Computed values

At the r²SCAN+rVV10//rev-vdW-DF2 level, the reaction Ir(Me-amd)(CO)₂* → Ir(CH₃NC(CH₃)NCH₂)(CO)₂* + H* on Ir(111) precovered with 5.6 CO per nm² (1.61 nm² cell, Me-amd: N,N'-dimethylacetamidinate) (remark: the same calculation in rev-vdW-DF2 missed its lab check on clean surfaces' barriers) shows an activation barrier from the adsorbed reactant of 0.67 eV.
According to r²SCAN, the Al_{Si}-P_{Si} associate in zirconium(IV) silicate [I4₁/amd] (charge 0, Cs symmetry, atom: the defect's P, with 4 O as neighbours) has an on-site force constant (stiffest axis, with all other atoms held) of 73.9 eV/Å², an on-site force constant (middle axis, with all other atoms held) of 57.7 eV/Å² and an on-site force constant (softest axis, with all other atoms held) of 55.9 eV/Å².
According to HSE06 on r²SCAN geometries, an O atom (bonded to 1 Ga and 3 Zn at 1.91 to 2.10 Å) in amorphous oxide with a metal composition of In:Ga:Zn = 1:3:6 (quenched sample no. 6, free of defects) (remark: such values missed their lab check; a learned potential made the glass; the sign means little, as η is near 1) has a quadrupole coupling C_Q of ¹⁷O of -2.51 MHz.
According to GGA-PBEsol, layered hexagonal Zn₀.₆₇Mg₀.₃₃O, held flat, with Sn substituted on 4.17% of cation sites and 4.17% of cation sites left vacant for charge compensation (cell and ions relaxed to zero stress, single Zn₂₈Mg₁₆Sn₂O₄₈ SQS cell) (remark: not checked against measurements) has a lattice constant a of 3.456 Å and a lattice constant c of 4.384 Å.
According to r²SCAN, pentatungsten trisilicide [I4/mcm] (W₅Si₃-type phase, under pure shear stress on (110) along [001]) has a volume change (at 1.4% shear strain) of 0.0 %, a volume change (at 3.5% shear strain) of 0.1 %, a volume change (at 7% shear strain) of 0.3 %, a volume change (at 10.5% shear strain) of 0.6 %, a volume change (at 14% shear strain) of 1.1 % and a volume change (at 17.5% shear strain) of 1.7 %.
According to LAK, interstitial carbon in an amorphous HfO₂–amorphous SiO₂ dielectric stack between TiN(001) electrodes, O-rich by 1.7 atoms per nm² (in the electrode's outer plane at interface 1 (with the amorphous HfO2), 8.6×10¹³ per cm²) (remark: one site in one model; includes a wider rearrangement of the stack; only its sign was checked against measurements) has a shift of the electron barrier (positive if the effective work function rises) of -0.01 eV.
At the r²SCAN+rVV10 level, a short-circuited metal-ferroelectric-metal capacitor with (001)-oriented Pca21 ZrO₂ and RuAl(110) electrodes (8 cation planes thick, CsCl-type RuAl strained to fit the film, abrupt single-domain model, polarization counted from cubic fluorite, polarized from bottom to top, with one O moved from the film's outermost layer into the electrode at the top interface, one per 80 Å², neutral cell, planes counted from the interface that the polarization points away from) (remark: not checked against measurements) shows a density of states at the Fermi level in cation plane 7 of 0.0049 per eV per cation and a density of states at the Fermi level in cation plane 8 of 0.094 per eV per cation.
According to r²SCAN, an O atom (bonded to 3 In and 1 Zn; 3.38 Å from the defect) at an O vacancy (charge 0; the missing O was bonded to 2 In and 2 Zn; nearest metals Zn at 1.6 Å, Zn at 1.7 Å, In at 2.0 Å, In at 2.3 Å and Ga at 3.3 Å) in amorphous oxide with a metal composition of In:Ga:Zn = 5:1:3 (remark: such values missed their lab check; a learned potential made the glass; the structure isn't a minimum in HSE06) has a quadrupole coupling C_Q of ¹⁷O of 1.96 MHz and a field-gradient asymmetry η of 0.82.
According to a mean-field microkinetic model on RPBE//rev-vdW-DF2 (worse than guessing on published processes), Rh-on-Rh(111) thermal ALD with Rh[MeC(NMe)2](CO)₂ and CH₃CH₂OH half-cycles (doses: 10 Pa for 2 s then 100 Pa for 10 s, with 5 s purges, Me-amd: N,N'-dimethylacetamidinate) (remark: this model missed its lab check; the model has no sink for the precursor's carbon, so any that stays limits growth; self-limited growth, with solid C favoured; not yet steady; growth that counts as self-limited may still rise with the dose) has a net Rh growth per cycle (200 °C) of 0.25 atoms/nm² and a net Rh growth per cycle (300 °C) of 1.6 atoms/nm².
According to GGA-PBEsol, a random distribution of interstitial nitrogen in zirconium trialuminide [I4/mmm] (D0₂₃-type, 5.8 for every 100 host lattice sites) (remark: the interstitials may not be on their most stable site) has a density of 4.20 g/cm³ and a volume change from the perfect crystal with as many sites (uncertain by 0.5 points or more) of 1.4 %.
According to HSE06 (partly with r²SCAN force constants) + T-matrix and Boltzmann transport, interstitial Cr in diamond-cubic Ge [Fd-3m] (charge +1, 5 unpaired electrons, no free-carrier scattering, 1e20 defects/cm³) (remark: the same calculation in r2SCAN missed its lab check on dopants that give free carriers; leaves out scattering by the defect's spin or reorientation) has a reduction of the lattice thermal conductivity at 300 K of 31 % and an added thermal resistivity at 300 K of 6.7 m K/kW.
At the HSE level, diffusion of the O self-interstitial along the (-101) twin boundary in monoclinic HfO2 (charge state -2) (remark: the same calculation in r2SCAN missed its lab check; no finite-size charge correction; may depend on the cell's width) shows a migration barrier (along [010]) of 1.73 eV and a migration barrier in the easiest direction minus the bulk's of 0.88 eV.
According to G0W0@ωB97X-D3(BJ)//ωB97X-D3(BJ), gaseous HfCl (name: hafnium monochloride) (remark: not checked against measurements) has a binding energy of occupied level 1 (counted from the highest, with levels of like energy grouped) of 6.9 eV, a binding energy of occupied level 2 (counted from the highest, with levels of like energy grouped) of 7.1 eV, a binding energy of occupied level 3 (counted from the highest, with levels of like energy grouped) of 7.7 eV, a binding energy of occupied level 4 (counted from the highest, with levels of like energy grouped) of 12.2 eV, a binding energy of occupied level 5 (counted from the highest, with levels of like energy grouped) of 13.2 eV and a binding energy of occupied level 6 (counted from the highest, with levels of like energy grouped) of 24.5 eV.
At the r²SCAN+rVV10 level, HCl-modified AlN(0001) (1.0 HCl adsorbed per nm², top Al initially 75% OH-capped and 25% H₂O-capped) (simulation cell with a 1.00 nm² cross-section parallel to the surface) (remark: a rebuilt layer, which a real surface needn't reach; from a provisional projection; the polar slab has an unscreened field; the starting surface has a lower form) shows a mean ICOHP of the intact back bonds to Al before the modification (surface N bonded to 1 H of the added atoms) of -5.66 eV and a mean ICOHP of the intact back bonds to Al after the modification (surface N bonded to 1 H of the added atoms) of -5.46 eV.
According to harmonic transition-state theory on rev-vdW-DF2, the reaction MoF5* + H* → MoF4* + HF* on Si-terminated Mo5Si3(110) (remark: this method missed its lab check on barriers; a much lower path may exist) has a log10 of the forward rate constant in s⁻¹ (200 °C, per site at unit coverages) of -10.4, a log10 of the forward rate constant in s⁻¹ (300 °C, per site at unit coverages) of -6.2, a log10 of the forward rate constant in s⁻¹ (400 °C, per site at unit coverages) of -3.3 and a log10 of the backward rate constant in s⁻¹ (300 °C, per site at unit coverages) of 3.2.
At the DFT-LDA level, tetragonal (P42/nmc) HfO2 with Al on 3.12% of the cation sites, Sc on 3.12% of the cation sites and compensating vacancies on 1.56% of the O sites (stress-free, one quasi-random Hf30AlScO63 cell) (remark: the same calculation in r2SCAN+rVV10 missed its lab check; the tetragonal cell is distorted, and is tetragonal only on average) shows a mean static permittivity (at fixed strain) of 31.9, a lowest principal static permittivity (at fixed strain) of 20.6, a middle principal static permittivity (at fixed strain) of 33.3 and a highest principal static permittivity (at fixed strain) of 41.7.